Calculated properties

With DFT (r2SCAN), we obtain for LiBr in F-43m a magnetic moment of 0.00 μB per atom. Calculations on Cr$_2$FeP$_3$ in P2$_1$/c with DFT (r2SCAN) yield a magnetic moment of 0.87 μB per atom. With DFT (r2SCAN), we obtain for Nb$_4$B$_3$C$_2$ in Cmcm a magnetic moment of 0.00 μB per atom. With r2SCAN+U+rVV10, we obtain for Ni5O5·H2O in P-1 a magnetic moment of 0.00 μB per atom.